{"compound": "thermal ALD of Ir on Ir(111) from Ir(EtCp)(cod), then O2, then H2", "system": "doses: 10 Pa for 2 s then 100 Pa for 10 s then 100 Pa for 10 s, with 5 s purges, cod: 1,5-cyclooctadiene", "method": "a mean-field microkinetic model on rev-vdW-DF2 (worse than guessing on published processes)", "remark": "this model missed its lab check; the model has no sink for the precursor's carbon, so any that stays limits growth; no sign that the precursor is stable; rests on which adsorbates are assumed to crowd each other; the precursor may go on decomposing, so the real window may end far lower; the film may be impure; near this end, the outcome rests on a by-product's vapour pressure, which is very unsure; near this end, etching may be this functional's error", "maximum ALD window temperature in a 50–400 °C scan [°C]": 350}
{"compound": "thermal ALD of Rh on Rh(111) from Rh(C2H4)2(acac), then N2O", "system": "doses: 10 Pa for 2 s then 100 Pa for 10 s, with 5 s purges, acac: acetylacetonate", "method": "a mean-field microkinetic model on optB88-vdW//rev-vdW-DF2 (worse than guessing on published processes)", "remark": "this model missed its lab check; the model has no sink for the precursor's carbon, so any that stays limits growth; no sign that the precursor is stable", "maximum ALD window temperature in a 50–400 °C scan [°C]": 400}
{"compound": "thermal ALD of Ru on Ru(0001) from Ru(Me-amd)2(CO)2, then O2, then CH3OH", "system": "doses: 10 Pa for 2 s then 100 Pa for 10 s then 100 Pa for 10 s, with 5 s purges, Me-amd: N,N'-dimethylacetamidinate", "method": "a mean-field microkinetic model on r²SCAN+rVV10//rev-vdW-DF2 (worse than guessing on published processes)", "remark": "this model missed its lab check; the model has no sink for the precursor's carbon, so any that stays limits growth; no sign that the precursor is stable", "maximum ALD window temperature in a 50–400 °C scan [°C]": 400}
{"compound": "Mo-on-Mo(110) thermal ALD with a Mo(EtPh)2 dose ahead of each O3 dose", "system": "doses: 10 Pa for 2 s then 100 Pa for 10 s, with 5 s purges, PhEt: ethylbenzene", "method": "a mean-field microkinetic model on rev-vdW-DF2 (worse than guessing on published processes)", "remark": "this model missed its lab check; the model has no sink for the precursor's carbon, so any that stays limits growth; no sign that the precursor is stable; saturation is unsure, as dense layers rebuild the surface; rests on which adsorbates are assumed to crowd each other; the precursor may go on decomposing, so the real window may end far lower; the film may be impure", "maximum ALD window temperature in a 50–400 °C scan [°C]": 400}